Computed values

compound	symmetry	case	functional	remark	result	measured
orthorhombic Pt4MoTa	Pmmm	-	r2SCAN+SOC	-	volume 15.4 Å³/atom	-
Sr4SeTe3	Cmmm	-	r2SCAN meta-GGA	doubtful	mean electron mass 0.36 m_e	-
K4HgSb2	R-3m	-	r2SCAN meta-GGA	-	density 3.198 g/cm³; mean distance to the nearest neighbour 3.192 Å; lattice constant a 6.017 Å; lattice constant c 29.84 Å; mean distance from the K site to its first shell of neighbours 3.905 Å	-
AcOH	R-3m	-	MACE-MPA-0 (machine-learned potential)	-	volume 18.2 Å³/atom	-
tetragonal Cu2LaBaGe2	P4mm	-	PET-OMAD-S (machine-learned potential)	-	shear modulus (Hill average) 21.99 GPa; Young's modulus (Hill average) 55.72 GPa; elastic constant C11 103.6 GPa; elastic constant C12 17.11 GPa; elastic constant C13 20.91 GPa; elastic constant C33 50.80 GPa	-
fcc Cu	-	sheared by +3.6% between the [001] and [110] axes	DFT (PBEsol)	-	density of states within about 0.2 eV of the Fermi level 0.299 states/eV per atom; mean Fermi velocity 10.85 10⁵ m/s; Drude plasma energy (mean over directions) 9.114 eV; resistivity times mean free path, ρλ (mean over directions) 6.478 10⁻¹⁶ Ω m²; energy relative to the unstrained cell 4.162 meV/atom; shear stress 3.346 GPa	unstrained Cu (Fm-3m): plasma energy 8.88 eV (Drude fit to measured dielectric function)
tetragonal Mo2W2SiGe7	I4mm	-	PET-OMat-S (machine-learned potential)	-	bulk modulus 162 GPa	-
monoclinic InZn2CoMg2	C2/m	-	DFT (PBEsol)	-	bulk modulus 86 GPa	-
cubic CoRhFeSi	F-43m	under uniaxial strain of -1% in the [001] direction	r2SCAN+rVV10	-	density of states within about 0.2 eV of the Fermi level 0.637 states/eV per atom; mean Fermi velocity 3.623 10⁵ m/s; spin polarisation near the Fermi level -51.58 %; largest spin moment on one atom 3.251 μB; energy relative to the unstrained cell 0.468 meV/atom; uniaxial stress, positive in tension -1.402 GPa	-
CsLiTe	P4/nmm	-	MACE-MPA-0 (machine-learned potential)	-	shear modulus (Hill average) 10.85 GPa; Young's modulus (Hill average) 26.61 GPa; elastic constant C11 35.45 GPa; elastic constant C12 10.83 GPa; elastic constant C13 7.68 GPa; elastic constant C33 25.09 GPa	-
B3AlP3As	Amm2	at 4.5 GPa	r2SCAN meta-GGA	-	lattice constant a 3.350 Å; lattice constant b 6.855 Å; lattice constant c 9.708 Å; density 3.385 g/cm³; mean distance to the nearest neighbour 2.048 Å; shortest distance from As to its first shell of neighbours 2.023 Å	-
cubic Sr4As	Pm-3m	-	HSE06 hybrid DFT	-	lowest optical phonon at the zone centre (negative if imaginary) 51.06 cm⁻¹	-